Computed values

When N at the O position in monoclinic zirconium(IV) oxide in P2₁/c, monoclinic (charge +2, spin 1/2, on the O site with 3 Zr at a mean 2.09 Å, about C1 symmetry, nucleus: Zr with 7 O at 2.03 to 2.29 Å, 3.12 Å from the atom with the most spin) is calculated with DD-PBE0 on HSE06 geometries (remark: the isotropic part lacks core polarization), the b(⁹¹Zr) (axial hf coupling, A∥ = a + 2b) is -3.06 MHz.
We ran HSE06 on C at the O position in hafnium zirconate in Pc, monoclinic (polar orthorhombic phase, Hf and Zr in alternate (001) planes, charge +1, spin 1/2, on the O site with 2 Hf and 2 Zr at a mean 2.19 Å, about C1 symmetry, nucleus: Zr with 7 O at 2.04 to 2.27 Å, 4.52 Å from the atom with the most spin) (remark: this charge is never the stable one; the isotropic part lacks core polarization) and found that its b(⁹¹Zr) (axial hf coupling, A∥ = a + 2b) is -1.07 MHz.